Relaxed structures from a DFT study of N at the Σ3 (111)[1-10] symmetric tilt grain boundary in bcc Ta

They can include metastable forms and reference structures, such as a clean host or a free molecule. Learned potentials proposed many of the starting structures, and made any amorphous part.

A slab (NTa117, net moment 3 μB), relaxed in r2SCAN with the first 15 atoms held:
118
Lattice="9.3474 0 0 4.6737 8.0951 0 0 0 40.89" pbc="T T F"
Ta 4.674 0.081 19.424
Ta 2.422 3.983 19.418
Ta 6.926 3.983 19.418
Ta 4.675 8.084 19.473
Ta 2.164 1.237 20.904
Ta 7.184 1.237 20.904
Ta 4.674 2.682 20.896
Ta 9.348 3.675 20.901
Ta 4.674 5.579 20.894
Ta 7.875 6.229 20.901
Ta 10.821 6.229 20.901
Ta 4.675 8.074 22.334
Ta 4.674 0.076 22.375
Ta 2.42 3.981 22.373
Ta 6.929 3.981 22.373
Ta 9.348 5.356 6.408
Ta 9.348 2.614 7.236
Ta 7.033 6.655 7.239
Ta 11.663 6.655 7.239
Ta 4.674 2.493 7.265
Ta 7.118 3.976 7.981
Ta 11.578 3.976 7.981
Ta 9.348 7.918 8.076
Ta 4.674 7.978 8.206
Ta 4.674 5.076 8.564
Ta 2.35 1.311 8.861
Ta 6.998 1.311 8.861
Ta 9.348 5.339 9.061
Ta 4.674 2.603 9.893
Ta 9.348 2.719 9.949
N 4.674 6.622 9.908
Ta 6.919 6.689 9.935
Ta 11.777 6.689 9.935
Ta 2.352 3.997 10.87
Ta 6.996 3.997 10.87
Ta 9.348 8.036 10.898
Ta 9.348 0.226 11.063
Ta 4.674 5.415 11.713
Ta 2.378 1.345 11.852
Ta 6.97 1.345 11.852
Ta 9.348 5.378 11.864
Ta 4.674 2.68 12.76
Ta 9.348 2.702 12.823
Ta 7.01 6.732 12.807
Ta 11.685 6.732 12.807
Ta 2.353 4.043 13.739
Ta 6.995 4.043 13.739
Ta 9.348 8.062 13.741
Ta 4.674 8.085 13.778
Ta 2.338 1.339 14.707
Ta 7.01 1.339 14.707
Ta 4.674 5.387 14.691
Ta 9.348 5.371 14.791
Ta 4.674 2.686 15.588
Ta 9.348 2.67 15.679
Ta 6.997 6.737 15.657
Ta 11.699 6.737 15.657
Ta 7.046 4.058 16.596
Ta 11.65 4.058 16.596
Ta 9.348 8.032 16.602
Ta 4.674 8.08 16.612
Ta 2.373 1.352 17.569
Ta 6.975 1.352 17.57
Ta 4.674 5.349 17.572
Ta 9.348 5.381 18.207
Ta 4.674 2.687 18.313
Ta 9.348 2.56 18.44
Ta 6.901 6.796 18.444
Ta 11.795 6.796 18.444
Ta 9.348 2.547 23.362
Ta 6.897 6.79 23.364
Ta 11.799 6.79 23.364
Ta 4.675 2.676 23.484
Ta 9.348 5.376 23.583
Ta 2.366 1.345 24.228
Ta 6.983 1.345 24.228
Ta 4.674 5.341 24.227
Ta 7.056 4.052 25.186
Ta 11.641 4.052 25.186
Ta 9.348 8.024 25.186
Ta 4.674 8.073 25.205
Ta 4.674 2.677 26.198
Ta 9.348 2.663 26.155
Ta 7 6.732 26.156
Ta 11.697 6.732 26.156
Ta 9.348 5.374 27.009
Ta 2.329 1.322 27.102
Ta 7.02 1.323 27.102
Ta 4.674 5.384 27.1
Ta 7.025 4.035 28.025
Ta 11.671 4.035 28.025
Ta 9.348 8.056 28.025
Ta 4.674 8.073 28.125
Ta 4.675 2.676 28.974
Ta 9.348 2.699 29.025
Ta 7.03 6.713 29.026
Ta 11.666 6.713 29.026
Ta 2.324 1.316 29.934
Ta 7.026 1.316 29.934
Ta 4.674 5.388 29.935
Ta 9.348 5.372 29.948
Ta 2.327 4.025 30.854
Ta 7.021 4.026 30.854
Ta 4.674 8.068 30.926
Ta 9.349 8.056 30.854
Ta 4.675 2.671 31.745
Ta 9.348 2.641 31.99
Ta 6.989 6.729 31.99
Ta 11.708 6.73 31.99
Ta 2.415 1.364 32.775
Ta 6.935 1.366 32.775
Ta 4.674 5.28 32.776
Ta 9.348 5.368 32.751
Ta 2.339 4.017 33.547
Ta 7.009 4.02 33.547
Ta 4.674 8.066 33.491
Ta 9.35 8.067 33.547
Ta 4.675 2.668 34.381

A slab (Ta118, net moment 1.7 μB), relaxed in r2SCAN with the first 15 atoms held:
118
Lattice="9.3474 0 0 4.6737 8.0951 0 0 0 40.89" pbc="T T F"
Ta 4.674 0.081 19.424
Ta 2.422 3.983 19.418
Ta 6.926 3.983 19.418
Ta 4.675 8.084 19.473
Ta 2.164 1.237 20.904
Ta 7.184 1.237 20.904
Ta 4.674 2.682 20.896
Ta 9.348 3.675 20.901
Ta 4.674 5.579 20.894
Ta 7.875 6.229 20.901
Ta 10.821 6.229 20.901
Ta 4.675 8.074 22.334
Ta 4.674 0.076 22.375
Ta 2.42 3.981 22.373
Ta 6.929 3.981 22.373
Ta 4.674 5.304 6.482
Ta 9.348 5.306 6.489
Ta 7.008 6.758 7.215
Ta 11.688 6.758 7.215
Ta 4.674 2.614 7.27
Ta 9.348 2.62 7.26
Ta 7.01 4.098 8.018
Ta 11.686 4.098 8.018
Ta 9.348 7.943 8.063
Ta 4.674 7.951 8.065
Ta 2.339 1.346 8.826
Ta 7.009 1.346 8.826
Ta 4.674 5.329 9.091
Ta 9.348 5.331 9.099
Ta 4.674 2.649 9.927
Ta 9.348 2.652 9.918
Ta 7.011 6.735 9.986
Ta 11.684 6.735 9.986
Ta 2.334 3.999 10.901
Ta 7.014 3.999 10.901
Ta 4.674 8.085 10.879
Ta 9.348 8.075 10.904
Ta 2.331 1.311 11.828
Ta 7.018 1.311 11.828
Ta 4.674 5.391 11.871
Ta 9.348 5.386 11.889
Ta 4.674 2.672 12.767
Ta 9.348 2.684 12.774
Ta 7.021 6.729 12.823
Ta 11.675 6.729 12.823
Ta 4.674 8.081 13.707
Ta 2.33 4.031 13.751
Ta 7.019 4.031 13.751
Ta 9.348 8.07 13.759
Ta 2.327 1.329 14.699
Ta 7.021 1.329 14.699
Ta 4.674 5.386 14.713
Ta 9.348 5.376 14.824
Ta 4.674 2.676 15.589
Ta 9.348 2.659 15.663
Ta 6.997 6.742 15.666
Ta 11.698 6.742 15.666
Ta 7.049 4.05 16.594
Ta 11.646 4.05 16.594
Ta 9.348 8.033 16.608
Ta 4.674 8.079 16.6
Ta 2.366 1.349 17.574
Ta 6.982 1.349 17.574
Ta 4.674 5.346 17.575
Ta 9.348 5.381 18.204
Ta 4.674 2.681 18.31
Ta 9.348 2.558 18.444
Ta 6.9 6.793 18.448
Ta 11.796 6.794 18.449
Ta 9.348 2.546 23.363
Ta 6.897 6.79 23.365
Ta 11.799 6.79 23.364
Ta 4.675 2.675 23.484
Ta 9.348 5.375 23.582
Ta 2.366 1.344 24.229
Ta 6.983 1.344 24.229
Ta 4.675 5.34 24.227
Ta 7.055 4.051 25.186
Ta 11.641 4.051 25.186
Ta 9.348 8.024 25.186
Ta 4.675 8.073 25.205
Ta 4.675 2.676 26.198
Ta 9.348 2.662 26.156
Ta 7 6.731 26.157
Ta 11.697 6.731 26.157
Ta 9.348 5.373 27.01
Ta 2.329 1.322 27.103
Ta 7.02 1.322 27.103
Ta 4.675 5.383 27.101
Ta 7.025 4.034 28.025
Ta 11.671 4.034 28.025
Ta 9.348 8.055 28.026
Ta 4.675 8.073 28.125
Ta 4.675 2.675 28.975
Ta 9.348 2.699 29.025
Ta 7.03 6.712 29.026
Ta 11.667 6.712 29.026
Ta 2.324 1.315 29.935
Ta 7.025 1.315 29.935
Ta 4.675 5.387 29.935
Ta 9.348 5.372 29.948
Ta 2.328 4.025 30.855
Ta 7.022 4.025 30.855
Ta 4.675 8.067 30.926
Ta 9.348 8.055 30.855
Ta 4.675 2.67 31.745
Ta 9.348 2.641 31.99
Ta 6.989 6.729 31.991
Ta 11.708 6.729 31.991
Ta 2.415 1.364 32.775
Ta 6.935 1.364 32.775
Ta 4.675 5.28 32.776
Ta 9.348 5.367 32.751
Ta 2.34 4.018 33.547
Ta 7.009 4.018 33.547
Ta 4.675 8.066 33.492
Ta 9.348 8.066 33.547
Ta 4.675 2.667 34.381

A slab (NTa117, net moment 1.7 μB), relaxed in r2SCAN with the first 15 atoms held:
118
Lattice="9.3474 0 0 4.6737 8.0951 0 0 0 40.89" pbc="T T F"
Ta 4.674 0.081 19.424
Ta 2.422 3.983 19.418
Ta 6.926 3.983 19.418
Ta 4.675 8.084 19.473
Ta 2.164 1.237 20.904
Ta 7.184 1.237 20.904
Ta 4.674 2.682 20.896
Ta 9.348 3.675 20.901
Ta 4.674 5.579 20.894
Ta 7.875 6.229 20.901
Ta 10.821 6.229 20.901
Ta 4.675 8.074 22.334
Ta 4.674 0.076 22.375
Ta 2.42 3.981 22.373
Ta 6.929 3.981 22.373
Ta 9.348 5.458 6.428
N 4.674 6.679 7.077
Ta 9.348 2.922 7.187
Ta 6.77 6.654 7.241
Ta 11.925 6.654 7.241
Ta 4.674 2.538 7.325
Ta 9.348 7.912 7.953
Ta 7.066 4.054 8.09
Ta 11.63 4.054 8.09
Ta 9.348 0.306 8.192
Ta 4.674 5.353 8.802
Ta 2.432 1.352 8.858
Ta 6.915 1.352 8.858
Ta 9.348 5.387 9.083
Ta 4.674 2.627 9.932
Ta 9.348 2.711 9.932
Ta 6.969 6.739 9.971
Ta 11.726 6.739 9.971
Ta 9.348 0.019 10.926
Ta 2.364 4.018 10.903
Ta 6.984 4.017 10.903
Ta 9.348 8.038 10.888
Ta 2.331 1.321 11.84
Ta 7.018 1.321 11.84
Ta 4.674 5.385 11.848
Ta 9.348 5.372 11.893
Ta 4.674 2.66 12.77
Ta 9.348 2.686 12.821
Ta 7.015 6.718 12.815
Ta 11.681 6.718 12.815
Ta 2.339 4.03 13.749
Ta 7.01 4.03 13.749
Ta 4.674 8.083 13.713
Ta 9.348 8.054 13.752
Ta 2.335 1.328 14.697
Ta 7.013 1.328 14.697
Ta 4.674 5.387 14.703
Ta 9.348 5.371 14.815
Ta 4.674 2.678 15.593
Ta 9.348 2.664 15.662
Ta 6.997 6.738 15.666
Ta 11.699 6.738 15.666
Ta 7.049 4.054 16.599
Ta 11.647 4.054 16.599
Ta 9.348 8.034 16.603
Ta 4.674 8.081 16.604
Ta 2.37 1.349 17.575
Ta 6.978 1.349 17.575
Ta 4.674 5.349 17.57
Ta 9.348 5.382 18.203
Ta 4.674 2.684 18.314
Ta 9.348 2.556 18.441
Ta 6.899 6.794 18.447
Ta 11.797 6.794 18.447
Ta 9.348 2.547 23.362
Ta 6.897 6.79 23.364
Ta 11.799 6.791 23.364
Ta 4.675 2.676 23.483
Ta 9.348 5.376 23.583
Ta 2.366 1.345 24.229
Ta 6.982 1.345 24.229
Ta 4.674 5.341 24.227
Ta 7.056 4.052 25.186
Ta 11.641 4.052 25.186
Ta 9.348 8.025 25.186
Ta 4.675 8.073 25.205
Ta 4.675 2.677 26.197
Ta 9.348 2.663 26.156
Ta 7 6.732 26.156
Ta 11.697 6.732 26.156
Ta 9.348 5.374 27.009
Ta 2.329 1.323 27.103
Ta 7.02 1.323 27.103
Ta 4.674 5.384 27.101
Ta 7.025 4.035 28.025
Ta 11.671 4.035 28.025
Ta 9.348 8.056 28.026
Ta 4.675 8.073 28.125
Ta 4.675 2.676 28.974
Ta 9.348 2.699 29.025
Ta 7.03 6.713 29.026
Ta 11.667 6.713 29.026
Ta 2.324 1.316 29.935
Ta 7.025 1.317 29.935
Ta 4.674 5.388 29.935
Ta 9.348 5.372 29.947
Ta 2.328 4.026 30.855
Ta 7.021 4.026 30.855
Ta 4.675 8.068 30.927
Ta 9.348 8.056 30.854
Ta 4.675 2.671 31.745
Ta 9.348 2.641 31.99
Ta 6.988 6.73 31.991
Ta 11.708 6.73 31.991
Ta 2.415 1.365 32.776
Ta 6.935 1.365 32.775
Ta 4.674 5.28 32.776
Ta 9.348 5.368 32.75
Ta 2.34 4.018 33.547
Ta 7.008 4.02 33.547
Ta 4.674 8.067 33.492
Ta 9.349 8.067 33.546
Ta 4.675 2.668 34.382

A slab (NTa118, net moment 2 μB), relaxed in r2SCAN with the first 15 atoms held:
119
Lattice="9.3474 0 0 4.6737 8.0951 0 0 0 40.89" pbc="T T F"
Ta 4.674 0.081 19.424
Ta 2.422 3.983 19.418
Ta 6.926 3.983 19.418
Ta 4.675 8.084 19.473
Ta 2.164 1.237 20.904
Ta 7.184 1.237 20.904
Ta 4.674 2.682 20.896
Ta 9.348 3.675 20.901
Ta 4.674 5.579 20.894
Ta 7.875 6.229 20.901
Ta 10.821 6.229 20.901
Ta 4.675 8.074 22.334
Ta 4.674 0.076 22.375
Ta 2.42 3.981 22.373
Ta 6.929 3.981 22.373
Ta 4.82 5.424 6.401
Ta 9.435 5.363 6.451
Ta 4.739 2.728 7.092
Ta 9.48 2.683 7.216
Ta 11.774 6.804 7.181
Ta 7.145 6.862 7.184
Ta 7.137 4.179 7.921
Ta 2.446 4.164 8.003
Ta 4.808 8.032 8.013
Ta 9.477 8.041 8.031
Ta 7.195 1.388 8.722
Ta 2.506 1.447 8.945
Ta 4.775 5.438 9.009
Ta 9.463 5.397 9.074
Ta 5.032 2.818 9.695
Ta 9.436 2.699 9.905
Ta 11.758 6.78 9.949
Ta 7.099 6.786 9.961
N 3.555 2.024 10.837
Ta 4.67 8.09 10.841
Ta 4.692 0.11 10.863
Ta 2.465 3.946 10.875
Ta 7.146 4.09 10.869
Ta 7.062 1.347 11.806
Ta 4.725 5.406 11.829
Ta 9.411 5.417 11.858
Ta 2.141 1.2 12.023
Ta 4.66 2.661 12.675
Ta 9.315 2.726 12.803
Ta 7.035 6.675 12.836
Ta 11.688 6.736 12.779
Ta 2.338 4.029 13.749
Ta 7.029 4.037 13.749
Ta 14.003 8.074 13.716
Ta 9.35 8.073 13.757
Ta 7.006 1.349 14.691
Ta 4.684 5.368 14.701
Ta 2.318 1.324 14.776
Ta 9.361 5.384 14.813
Ta 4.676 2.679 15.578
Ta 11.71 6.75 15.637
Ta 9.341 2.671 15.675
Ta 6.998 6.732 15.676
Ta 7.052 4.055 16.596
Ta 11.651 4.061 16.59
Ta 9.356 8.036 16.602
Ta 4.67 8.079 16.613
Ta 6.98 1.349 17.572
Ta 2.367 1.351 17.597
Ta 4.673 5.347 17.57
Ta 9.347 5.382 18.21
Ta 4.677 2.684 18.308
Ta 9.34 2.56 18.445
Ta 6.897 6.785 18.449
Ta 11.797 6.794 18.441
Ta 9.348 2.547 23.363
Ta 6.898 6.79 23.365
Ta 11.8 6.79 23.365
Ta 4.675 2.676 23.485
Ta 9.349 5.376 23.582
Ta 2.367 1.344 24.228
Ta 6.983 1.344 24.229
Ta 4.675 5.341 24.227
Ta 7.056 4.051 25.186
Ta 11.642 4.052 25.186
Ta 9.349 8.024 25.186
Ta 4.675 8.074 25.205
Ta 4.675 2.676 26.198
Ta 9.349 2.663 26.156
Ta 7 6.731 26.157
Ta 11.698 6.732 26.157
Ta 9.349 5.374 27.009
Ta 2.33 1.322 27.102
Ta 7.021 1.322 27.103
Ta 4.675 5.384 27.101
Ta 7.026 4.035 28.025
Ta 11.672 4.035 28.025
Ta 9.349 8.055 28.026
Ta 4.675 8.073 28.125
Ta 4.675 2.675 28.974
Ta 9.349 2.699 29.025
Ta 7.03 6.713 29.026
Ta 11.667 6.713 29.026
Ta 2.325 1.316 29.934
Ta 7.026 1.316 29.935
Ta 4.675 5.387 29.935
Ta 9.349 5.372 29.948
Ta 2.328 4.025 30.855
Ta 7.022 4.026 30.855
Ta 4.675 8.068 30.926
Ta 9.349 8.056 30.855
Ta 4.675 2.671 31.745
Ta 9.349 2.641 31.99
Ta 6.989 6.729 31.991
Ta 11.708 6.73 31.991
Ta 2.415 1.364 32.775
Ta 6.936 1.365 32.775
Ta 4.675 5.28 32.776
Ta 9.349 5.368 32.751
Ta 2.34 4.018 33.547
Ta 7.009 4.019 33.547
Ta 4.675 8.067 33.492
Ta 9.35 8.067 33.547
Ta 4.675 2.668 34.382

A slab (NTa118, net moment 0.3 μB), relaxed in r2SCAN with the first 15 atoms held:
119
Lattice="9.3474 0 0 4.6737 8.0951 0 0 0 40.89" pbc="T T F"
Ta 4.674 0.081 19.424
Ta 2.422 3.983 19.418
Ta 6.926 3.983 19.418
Ta 4.675 8.084 19.473
Ta 2.164 1.237 20.904
Ta 7.184 1.237 20.904
Ta 4.674 2.682 20.896
Ta 9.348 3.675 20.901
Ta 4.674 5.579 20.894
Ta 7.875 6.229 20.901
Ta 10.821 6.229 20.901
Ta 4.675 8.074 22.334
Ta 4.674 0.076 22.375
Ta 2.42 3.981 22.373
Ta 6.929 3.981 22.373
Ta 4.674 5.307 6.483
Ta 9.348 5.307 6.49
Ta 7.009 6.76 7.216
Ta 11.687 6.76 7.215
Ta 4.674 2.616 7.27
Ta 9.348 2.62 7.261
Ta 7.01 4.099 8.018
Ta 11.686 4.1 8.018
Ta 9.348 7.944 8.065
Ta 4.674 7.951 8.066
Ta 2.339 1.347 8.827
Ta 7.01 1.347 8.827
Ta 4.674 5.33 9.091
Ta 9.348 5.332 9.099
Ta 4.674 2.65 9.928
Ta 9.348 2.653 9.92
Ta 7.012 6.736 9.987
Ta 11.684 6.736 9.986
Ta 2.334 4 10.902
Ta 7.015 4 10.901
Ta 4.674 8.086 10.88
Ta 9.348 8.076 10.905
Ta 2.331 1.312 11.829
Ta 7.018 1.312 11.829
Ta 4.674 5.392 11.872
Ta 9.348 5.386 11.889
Ta 4.674 2.673 12.768
Ta 9.348 2.685 12.774
Ta 7.021 6.729 12.823
Ta 11.675 6.729 12.823
Ta 4.674 8.081 13.707
Ta 2.329 4.032 13.751
Ta 7.019 4.032 13.751
Ta 9.348 8.07 13.76
Ta 2.327 1.33 14.699
Ta 7.021 1.33 14.699
Ta 4.674 5.386 14.714
Ta 9.348 5.376 14.824
Ta 4.674 2.676 15.59
Ta 9.348 2.659 15.663
Ta 6.998 6.742 15.667
Ta 11.698 6.742 15.667
Ta 7.049 4.051 16.594
Ta 11.646 4.051 16.594
Ta 9.348 8.034 16.608
Ta 4.674 8.079 16.6
Ta 2.366 1.349 17.575
Ta 6.982 1.349 17.575
Ta 4.674 5.347 17.575
Ta 9.348 5.382 18.204
Ta 4.674 2.682 18.309
Ta 9.348 2.558 18.444
Ta 6.9 6.794 18.448
Ta 11.796 6.794 18.449
Ta 9.348 2.546 23.366
Ta 6.898 6.79 23.364
Ta 11.8 6.789 23.363
Ta 4.677 2.675 23.485
Ta 9.349 5.376 23.582
Ta 2.368 1.344 24.23
Ta 6.985 1.342 24.233
Ta 4.676 5.339 24.228
Ta 11.645 4.049 25.187
Ta 7.057 4.051 25.189
Ta 9.349 8.028 25.189
Ta 4.676 8.073 25.204
Ta 4.676 2.678 26.201
Ta 9.348 2.659 26.161
Ta 7 6.734 26.157
Ta 11.696 6.732 26.157
Ta 9.343 5.376 27.008
Ta 2.329 1.321 27.106
Ta 7.018 1.319 27.106
Ta 4.678 5.388 27.099
Ta 7.021 4.024 28.031
Ta 11.671 4.033 28.015
Ta 9.349 8.063 28.029
Ta 4.668 8.078 28.125
Ta 4.673 2.667 28.99
Ta 9.347 2.682 29.025
Ta 7.033 6.72 29.017
Ta 11.657 6.715 29.016
Ta 2.336 1.314 29.938
Ta 4.669 5.393 29.92
Ta 9.345 5.361 29.912
Ta 7.014 1.293 29.959
Ta 7.022 4.007 30.844
Ta 11.668 4.025 30.84
Ta 9.341 8.039 30.899
Ta 4.669 8.083 30.924
Ta 4.701 2.676 31.745
Ta 9.367 2.603 32.006
Ta 6.984 6.733 31.984
Ta 11.666 6.724 31.963
Ta 9.356 5.272 32.651
Ta 2.473 1.397 32.803
Ta 4.646 5.295 32.755
Ta 6.931 1.306 32.936
Ta 0.141 0 33.491
Ta 7.022 4.146 33.51
Ta 11.627 4.132 33.554
Ta 9.217 7.798 33.697
Ta 4.733 2.706 34.385
N 5.721 1.019 34.573

A slab (NTa118, net moment 1.7 μB), relaxed in r2SCAN with the first 15 atoms held:
119
Lattice="9.3474 0 0 4.6737 8.0951 0 0 0 40.89" pbc="T T F"
Ta 4.674 0.081 19.424
Ta 2.422 3.983 19.418
Ta 6.926 3.983 19.418
Ta 4.675 8.084 19.473
Ta 2.164 1.237 20.904
Ta 7.184 1.237 20.904
Ta 4.674 2.682 20.896
Ta 9.348 3.675 20.901
Ta 4.674 5.579 20.894
Ta 7.875 6.229 20.901
Ta 10.821 6.229 20.901
Ta 4.675 8.074 22.334
Ta 4.674 0.076 22.375
Ta 2.42 3.981 22.373
Ta 6.929 3.981 22.373
Ta 4.739 5.362 6.532
Ta 9.283 5.363 6.536
N 2.338 2.478 7.094
Ta 4.388 2.557 7.13
Ta 9.635 2.558 7.124
Ta 7.012 6.749 7.203
Ta 11.685 6.982 7.168
Ta 7.011 4.071 7.943
Ta 11.684 4.338 8.062
Ta 4.692 7.994 8.107
Ta 9.33 7.99 8.11
Ta 7.01 1.353 8.843
Ta 2.338 1.361 8.883
Ta 4.702 5.362 9.11
Ta 9.321 5.363 9.117
Ta 4.669 2.648 9.887
Ta 9.354 2.649 9.882
Ta 7.014 6.703 9.986
Ta 11.685 6.774 9.973
Ta 2.335 3.998 10.91
Ta 7.015 3.961 10.852
Ta 4.694 8.091 10.901
Ta 9.33 8.083 10.928
Ta 7.018 1.306 11.834
Ta 2.33 1.312 11.883
Ta 4.676 5.374 11.859
Ta 9.347 5.37 11.878
Ta 4.676 2.665 12.767
Ta 9.346 2.679 12.777
Ta 7.022 6.712 12.821
Ta 11.676 6.726 12.819
Ta 7.019 4.018 13.746
Ta 4.679 8.078 13.716
Ta 2.33 4.034 13.756
Ta 9.345 8.067 13.769
Ta 2.329 1.333 14.716
Ta 7.021 1.329 14.703
Ta 4.68 5.381 14.71
Ta 9.343 5.373 14.818
Ta 4.676 2.679 15.592
Ta 9.347 2.664 15.666
Ta 6.997 6.736 15.665
Ta 11.699 6.741 15.656
Ta 7.048 4.049 16.595
Ta 11.647 4.055 16.596
Ta 9.348 8.035 16.61
Ta 4.675 8.079 16.601
Ta 2.365 1.349 17.581
Ta 6.983 1.348 17.578
Ta 4.675 5.346 17.577
Ta 9.347 5.381 18.204
Ta 4.674 2.681 18.312
Ta 9.347 2.558 18.446
Ta 6.899 6.793 18.449
Ta 11.796 6.795 18.446
Ta 9.348 2.546 23.363
Ta 6.897 6.79 23.365
Ta 11.799 6.79 23.364
Ta 4.675 2.675 23.484
Ta 9.348 5.375 23.582
Ta 2.366 1.344 24.229
Ta 6.983 1.344 24.229
Ta 4.674 5.34 24.227
Ta 7.055 4.051 25.186
Ta 11.641 4.051 25.186
Ta 9.348 8.024 25.187
Ta 4.675 8.073 25.205
Ta 4.675 2.676 26.198
Ta 9.348 2.663 26.156
Ta 7 6.731 26.157
Ta 11.697 6.731 26.157
Ta 9.348 5.374 27.01
Ta 2.329 1.322 27.103
Ta 7.02 1.322 27.103
Ta 4.674 5.383 27.1
Ta 7.026 4.034 28.025
Ta 11.671 4.034 28.025
Ta 9.348 8.055 28.026
Ta 4.675 8.073 28.125
Ta 4.675 2.675 28.975
Ta 9.348 2.699 29.025
Ta 7.03 6.712 29.026
Ta 11.667 6.712 29.026
Ta 2.324 1.315 29.935
Ta 7.025 1.316 29.935
Ta 4.674 5.387 29.935
Ta 9.348 5.372 29.948
Ta 2.328 4.025 30.855
Ta 7.021 4.025 30.855
Ta 4.674 8.067 30.926
Ta 9.348 8.056 30.855
Ta 4.675 2.671 31.745
Ta 9.348 2.641 31.99
Ta 6.988 6.729 31.991
Ta 11.708 6.729 31.991
Ta 2.415 1.364 32.775
Ta 6.935 1.365 32.775
Ta 4.674 5.28 32.776
Ta 9.348 5.367 32.751
Ta 2.339 4.017 33.547
Ta 7.009 4.019 33.547
Ta 4.674 8.066 33.492
Ta 9.349 8.066 33.547
Ta 4.675 2.667 34.381
